Formula	Symmetry	Case	Method	Remark	Result
monoclinic zirconia	P21/c	Cd-on-Zr substitution, net spin moment: 2 μB for charge +2, 1 μB for charge +1	DD-r2SCAN	the same atoms are lower as another defect; the host also self-traps holes; such values missed their lab check	vertical absorption energy for exciting a valence band electron to the defect at charge +2 2.03 eV
a-In-Zn-O (cation ratio In:Zn = 2:1)	-	H on metal at interstitial H (charge -1)	LAK on r2SCAN geometries	such values missed their lab check, which had only other elements; a learned potential made the glass; some sites may ionize in a larger cell; some sites aren't minima in HSE06; some sites include a lasting rearrangement of the glass; most sites probably have a lower form	mean magnitude of the nuclear quadrupole coupling constant C_Q of ²H over the 4 sites bonded to 2 Zn 0.059 MHz